Calculated properties

(-201)-oriented freestanding β-Ga2O3 (C2/m) film 4 cation layers thick, indexed on a 12.2 × 3.0 × 5.8 Å cell, bare
functional: one-shot HSE06 on r2SCAN+rVV10 orbitals and geometries
remark: not checked against measurements
E_surf (mean of both faces): 0.96 J/m²

HfSiO4 [I41/amd], B on Si's site next to Si on Hf's site, charge -2, spin 1/2, about Cs symmetry, nucleus: B with 4 O at 1.46 to 1.54 Å, part of the defect, 2.41 Å from the atom with the most spin
functional: PBEsol on HSE06 geometries
¹¹B isotropic HFCC: 0.06 MHz
axial part b of the boron-11 hyperfine tensor (where A∥ = a + 2b): 0.59 MHz
¹¹B quadrupolar coupling constant CQ: 0.66 MHz
net spin within the atom's Voronoi cell: 0.002 electrons

amorphous In-Ga-Zn-O (In:Ga:Zn = 3:2:1), O atom (neighbours Ga at 1.81 Å (which has 4 O), Zn at 1.94 Å (3 O), In at 2.09 Å (5 O); 2.86 Å from the defect) at an O vacancy (charge 0; the missing O was bonded to 1 Ga and 3 Zn; nearest metals Zn at 1.6 Å, Ga at 1.7 Å, Zn at 2.3 Å, Zn at 2.5 Å and In at 3.2 Å), 1 eV broadening, energy scale calibrated to ZnO's measured peak
functional: r2SCAN with half a core hole
remark: such values missed their lab check; a learned potential made the glass
O K-edge absorption onset at a cross section of 0.25 Mb: 532.18 eV
centre of gravity of the oxygen K-edge X-ray absorption spectrum over 528–548 eV: 538.85 eV
photon energy of the 1st of 3 absorption maxima at the oxygen K edge: 534.5 eV
O K-edge XAS peak position (peak 2 of 3): 537.9 eV
energy of the 3rd of 3 absorption maxima at the oxygen K edge: 544.1 eV

aqueous-phase attack of the OH⁻ ion that cleaves the Si–N bond of Si(OH)3-NH2 (a cluster representing silicon nitride), 2 further explicit waters, etchant at 1 mol/L, associative path
functional: PBE0-D3(BJ)/SMD//B3LYP-D4
remark: this method missed its lab check
Gibbs free energy of the third intermediate (adduct) relative to the separated reactants at 25 °C: -5.1 kJ/mol
ΔG‡ of TS4 (Si–N bond scission) measured from the separated reactants at 25 °C: -0.9 kJ/mol
relative Gibbs energy of the post-reaction complex (25 °C, separated reactants as zero): -62.9 kJ/mol

decomposition of SiHCl3* to SiCl3* + H* over silicon-terminated TaSi2(10-12) with preadsorbed tantalum (17.7 atoms/nm²), 1.53 nm² cell
functional: r2SCAN+rVV10//rev-vdW-DF2
remark: the same calculation in rev-vdW-DF2 missed its lab check on clean surfaces' barriers; an adsorbed state may be short-lived; it may split as it lands; the layer has a lower arrangement that the search missed; the surface itself rearranges; the path may rise further; only an estimate, as no saddle converged
intrinsic activation energy of the surface step, from the adsorbed reactant: 0.24 eV

zincblende indium monophosphide, Au_i center, charge +1
functional: r²SCAN
on-site spring constant k_min of gold in the most compliant direction: 1.7 eV/Å²
on-site IFC of Au (intermediate axis): 5.6 eV/Å²
on-site spring constant k_max of gold in the direction of greatest stiffness: 5.6 eV/Å²

interfacial diffusion of F at the Ir(111)/α-quartz SiO2(0001) coincidence interface with O termination, matched at 13:4 surface cells, rotated by 13.9°, SiO2 strained by -0.4% and -0.4%
functional: PBEsol
remark: the same calculation in r2SCAN missed its lab check; an idealized interface; metastable, as the host can rebuild around the defect; some host atoms leave their sites in the lowest form; the defect probably lies lower away from the interface
fluorine interstitial migration energy in the [-101] direction: 1.35 eV
fluorine interstitial migration energy in the [1-21] direction: 1.35 eV

the reaction Mo(PhMe)2* → Mo(PhMe)* + PhMe* on Mo(110) precovered with 9.1 NH per nm², 1.75 nm² cell
functional: RPBE//rev-vdW-DF2
remark: the layer has a lower arrangement that the search missed; the path may rise further; any barrier to entering the layer is left out; only an estimate, as no saddle converged
TS energy vs. gas-phase reactant: 2.31 eV

YAl3N4 [Cm], Sr on Y's site, an ordered alloy
functional: DD-RSH-CAM
d_min(Sr–N), q = -1: 2.26 angstrom
off-center displacement of Sr (charge state -1): 0.03 angstrom

decomposition of surface-bound SiH2Cl2 to surface-bound SiHCl2 and H on Si-terminated IrSi(011) (b < a < c) bearing an Si precoverage of 7.6 per nm², 1.57 nm² cell
functional: r2SCAN+rVV10//rev-vdW-DF2
remark: the same calculation in rev-vdW-DF2 missed its lab check on clean surfaces' barriers; a pose with a barely broken bond is lower; an adsorbed state may be short-lived
Ea of the reverse step, with the products adsorbed apart as the reference: 1.36 eV

rutile germanium(IV) oxide, Y_Ge center, charge 0, spin 1/2, about Cs symmetry, nucleus: Y with 8 O at 2.05 to 3.02 Å, part of the defect, 2.3 Å from the atom with the most spin
functional: HSE06
remark: the isotropic part lacks core polarization
⁸⁹Y isotropic hyperfine coupling constant: 4.37 MHz
anisotropic ⁸⁹Y hyperfine parameter b (A∥ = a + 2b): 0.25 MHz

a-SiO2 terminated by OH at an areal density of 4.1 nm⁻², band of the Si-O stretch of O bonded to Hf and Si (mixed with the bend of OH bonded to Hf and Si; the higher in wavenumber of 2 such; one mode per cell) at the reacting site after the step O-H* + O-Hf(OH)3* → (O)2Hf(OH)2* + H2O (earlier: HfCl4 binds at O-H and loses Cl as HCl, then H2O replaces the grafted group's Cl with OH, releasing HCl (three times)), 1.5 nm² cell
functional: PBEsol
remark: such values missed their lab check in r2SCAN+rVV10; one small patch, and a learned potential made the glass; the product may have lower forms
harmonic frequency: 1046 cm-1

silicon-rich a-SiN:H ([H] = 13 at.%, cell composition Si52N56H16), reaction Si-N + HCl → Si-Cl + H-N of one molecule with one Si-N bond, at one 1.71 Å bond picked as typical, with the attacked Si bonded to 4 N, and the leaving N to 3 Si at angles of 105° and 117° to the bond
functional: PBE0-D3(BJ) on r2SCAN+rVV10 geometries
remark: the glass is a bond-switching model; the attacked bond doesn't fully break
computed zone-centre energy gap of the cell at the reaction's saddle point: 3.93 eV
computed Eg(Γ) of the product cell: 3.93 eV

single F-for-O substitution in an amorphous oxide with cation composition In:Ga:Zn = 2:2:1, at an O site originally bonded to In at 2.10 Å, In at 2.11 Å, In at 2.16 Å, In at 2.65 Å, Fermi level at the conduction band minimum, against ½F2 and ½O2
functional: DD-PBE0
remark: a learned potential made the glass; not checked against measurements; one site in one model
defect formation energy E^f[X^q] for q = +1: -0.51 eV

SiGe (F-43m) with Cd on 3.12% of the Ge sites (7.3×10²⁰ cm⁻³), ordered alloy, periodic array of neutral dopants, at the undoped r2SCAN lattice, no spin-orbit coupling
functional: HSE06 on r2SCAN geometries
remark: not checked against measurements; a negative gap means that bands overlap; its carriers are neither clearly free nor bound
computed HOMO–LUMO gap of the doped supercell over the sampled k-points: -0.396 eV

gas-phase dissociation Pt(CO)3(NMe3)⁻ (in loosely held pieces) → Pt(CO)3⁻ + NMe3
functional: ωB97M-V//ωB97X-D3(BJ)
remark: not checked against measurements
dissociation energy (T = 0 K): 0.21 eV

bilayer model 2 of a-SiO2 on top of a-InGaZnO4, Si atom (bonded to 4 O at 1.59 to 1.68 Å; 2.3 Å from the defect's centre; 2.5 Å into the amorphous SiO2 from the interface) at interstitial H (charge +1; 2.8 Å into the amorphous SiO2 from the interface) in a stack
functional: HSE06 ΔSCF
remark: atoms' shifts narrowly missed their lab check; one small model of the interface; the frozen core made Si's shifts 12% too large in test molecules
Si 2p chemical shift from the average binding energy in the bulk-like region of the amorphous SiO2 in the absence of the defect: 0.52 eV

*BH2N(C(CH3)(NCH3))(CH3) → *Me-amd + *BH2 over Rh(111), Me-amd: N,N'-dimethylacetamidinate
functional: rev-vdW-DF2
remark: this method missed its lab check; a lower, chelated state may have been missed
intrinsic activation energy of the surface step, from the adsorbed reactant: 0.81 eV

tellurium-doped AlP (F-43m) with a dopant concentration of 3.8×10²⁰ atoms/cm³ (1.56% of the phosphorus replaced), periodic array of neutral dopants, at the undoped r2SCAN lattice, no spin-orbit coupling
functional: r²SCAN
remark: the same calculation in HSE06 missed its lab check
εF − εv: 2.140 eV
optical m* for n-type carriers: 0.383 m_e
unscreened free-carrier plasma energy: 1.17 eV

(0001) face of beta-Si3N4 carrying 6.0 NH2 sites and 6.0 NH sites per nm², band of the rock of NH2 bonded to Hf and Si (mixed with the Si-N stretch of NH2 bonded to Hf and Si; one mode per cell) at the reacting site before the step N-HfCl(NH2)2* + NH3 → N-Hf(NH2)3* + HCl (earlier: HfCl4 binds at N-H and loses Cl as HCl, then NH3 replaces the grafted group's Cl with NH2, releasing HCl (twice)), 1.5 nm² cell
functional: PBEsol
remark: not checked against measurements; less sure, as it couples to atoms that were held; rough, from few k-points
infrared intensity per cell, sum of the two in-plane polarizations: 39 km/mol

bare Al(111) substrate, ordered monolayer of C6H6O (R-OH → RO* + ½ H2, R = phenyl), 3.63 molecules per nm², 1 per cell
functional: r2SCAN+rVV10 on rev-vdW-DF2 geometries
remark: this kind of calculation missed its lab check; such changes were mostly too negative; a thicker slab binds a little more weakly
work function change upon coating: 0.46 eV

Dy2O3 [Ia-3], Ag on Dy's site, on the 8a site with 6 O neighbours at a mean 2.28 Å
functional: G0W0 from r2SCAN + r2SCAN relaxation energies
remark: less sure for a partly filled d or f shell; the host's gap may be too narrow; not converged with the cell's size; not checked against measurements
transition level ε(-1/-2) measured from the VBM: 2.48 eV

the reaction Ni(iPr-amd)2* → Ni(CH3CH(CH3)NC(CH2)NCH(CH3)CH3)(iPr-amd)* + H* on Ni/Si-terminated NiSi(111) precovered with 1.3 N(CH3)2 per nm², 1.54 nm² cell, iPr-amd: N,N'-diisopropylacetamidinate
functional: harmonic transition-state theory on rev-vdW-DF2
remark: this method missed its lab check on clean surfaces' barriers; the layer rearranges into a higher form than its reference, and a lower one may exist; may be too fast, as any rise to the separated fragments isn't counted
log10(kf/s⁻¹) at 200 °C: 2.1
log10(kf/s⁻¹) at 300 °C: 4.0
log10(kf/s⁻¹) at 400 °C: 5.2

(100)-oriented Si0.5Ge0.5 with a 2×1 surface whose dimer atoms each carry one F, etch step H(g) → H (on the site's neighbour Ge), with the surface's Ge-Ge parted (the first reaction of H• near the Si-Ge back bond of (*Ge)(*GeF)(*Si)SiF), near the site: one Ge that starts bonded to Si at 2.39, Ge at 2.44, Ge at 2.44 and Ge at 2.45 Å, 1.22 nm² cell
functional: r2SCAN+rVV10
remark: one random arrangement of the alloy
d(Ge–H) of the new bond in the product: 1.56 angstrom